Simulation summary

| Formula | Symmetry | Method | Result |
|---|---|---|---|
| KBe4P3 | P4/mmm | HSE06 | computed band gap E_g 1.32 eV |
| Cs₂RbAg₃Bi₂ | R3̄m, no. 166 | r²SCAN+rVV10 | conduction-band effective mass 0.38 m_0 |
| Ba₂GdAg₅Se₆ | C2/m, no. 12 | r²SCAN+rVV10 | b-axis electron effective mass 0.43 m_0; conduction-band effective mass at 15° from the a axis 0.76 m_0; electron effective mass along a direction 15° from the reciprocal axis c* 2.9 m_0 |
| BaZrV2O8 | P-3m1 | HSE06 | computed band gap E_g 4.55 eV |